Calculated properties

Within a learned potential, on a structure that it relaxed and DFT didn't, monoclinic Mg3WO6 [#14] (partner: Ag(111), face: (0 0 1)) is found to have a work of adhesion to Ag(111) from a machine-learning potential (structure relaxed with the potential, not with DFT) of 0.53 J/m², a wetting ratio Wad/2γ with Ag(111) (ML potential at its own optimized geometry, not DFT-optimized) of 0.22 and an interface energy with Ag(111) from a machine-learned potential (structure relaxed with that potential, not DFT) of 2.07 J/m².